DFT results

| Crystal | System | Theory | Remark | Vertical level above valence band of monolayer WSe2 (charge 0 to -1) [eV] | Franck-Condon relaxation energy in charge state -1 after the vertical transition from 0 [eV] | Configuration-coordinate difference ΔQ between the 0 and -1 charge states [amu^½ Å] |
|---|---|---|---|---|---|---|
| an O dangling bond (backed by one Hf) near the interface of amorphous HfO2 on monolayer WSe2 | 1.3 Å into the amorphous HfO2 from interface 1 | HSE06+D3(BJ) | one site in one model; one charge is only metastable; this method missed its lab check; includes rebonding | 1.46 | 1.50 | 14.2 |